Crystal & Symmetry & System & Functional & Remark & Result \\
\hline
ordered Mg$_{4.5}$Zn$_{1.5}$As$_2$Te$_3$ & P3m1 & neutral V$_\text{Te}$ defect, under tellurium-rich conditions & r2SCAN+rVV10 & - & E$_f$ 3.6 eV \\
NiRh$_3$ & P6$_3$/mmc & - & DFT-r2SCAN & - & V/N 13 Å3/atom \\
Cs2SnWN4 & Imm2 & - & r2SCAN+rVV10 & - & computed minimum vertical gap between the valence and conduction bands 1.42 eV \\
ScWC & Imma & - & DFT-PBEsol & - & crystallographic density D$_x$ 9.46 g cm⁻³; energy relative to competing phases 128 meV atom⁻¹; total DOS at the Fermi energy 0.49 per eV per atom \\
KAgZrSeS$_2$ & P2$_1$/m & - & DFT-r2SCAN & - & G-modulus 19 GPa; Young's modulus of elasticity 48 GPa \\
BaAu2SnS4 & I222 & - & DFT-r2SCAN & - & bulk modulus 31 GPa \\
delafossite AgRhO$_2$ & R-3m & elements: metals & DFT-r2SCAN & - & minimum anti-site pair energy 3.46 eV \\
Cu3Au-type MnNi$_3$ & - & - & DFT-r2SCAN & - & bulk modulus 190 GPa \\
Ti$_4$Sn$_{11}$MoO$_{32}$ & Fmmm & - & r2SCANh & - & computed bandgap energy 1.5 eV \\
MoPoO$_5$ & P2$_1$/c & - & an optimally tuned hybrid with spin-orbit coupling & - & computed bandgap energy 3.4 eV \\
InAlO3 & R3c & - & DFT-HSE06 & - & total magnetic moment per atom 0.0 Bohr magnetons per atom \\
MnAlSi(112) surface & P4/nmm & - & DFT-r2SCAN & - & electron work function 4.6 eV \\
Pb$_3$CuRu$_4$O$_{14}$ & R-3m & - & DFT-PBEsol & - & G-modulus 88 GPa; Young's modulus of elasticity 226 GPa \\
In$_6$W$_4$Se$_{17}$ & P3 & - & vdW-DF3-opt2 & - & V/N 25 Å3/atom \\
Na$_8$GaAl$_4$HSi$_6$BO$_{26}$F(11-1) surface & P1 & - & DFT-r2SCAN & may be polar & surface energy γ 1.3 J/m² \\
YNiF$_5$ & C2/c & - & r2SCAN+U & - & crystallographic density D$_x$ 4.03 g cm⁻³; energy relative to competing phases 69 meV atom⁻¹ \\
KYH$_4$ & R-3m & - & DFT-HSE06 & - & computed bandgap energy 1.3 eV \\
WMo$_2$Se$_2$S$_{16}$ & P312 & - & HSE06+D3 & - & computed bandgap energy 2.2 eV \\
Ca$_3$Mg$_3$Te$_2$O$_{12}$ & Ia-3d & - & DFT-r2SCAN & - & enthalpy of formation -2.5 eV per atom \\
Fe3B4 & Immm & - & DFT-r2SCAN & - & enthalpy of formation -0.2 eV per atom \\
BaTeO4 & Pbcn & - & DFT-HSE06 & - & computed minimum vertical gap between the valence and conduction bands 4.27 eV; computed E$_g$ (with SOC) 4.27 eV \\
Cu$_{11}$Au$_7$Si$_2$ & C2 & - & DFT-r2SCAN & - & enthalpy of formation 0.0 eV per atom \\
Bi$_2$Pd$_5$Te$_6$Br$_2$ & P-3m1 & - & r2SCAN+rVV10 & - & crystallographic density D$_x$ 8.20 g cm⁻³; energy relative to competing phases 98 meV atom⁻¹; cohesive energy of the solid 3.37 eV per atom; total DOS at the Fermi energy 0.39 per eV per atom \\
Na$_2$MgPt$_3$ & P6$_3$/mmc & neutral V$_\text{Mg}$ defect & DFT-r2SCAN & - & change in net spin moment caused by a single vacancy 0.00 μB \\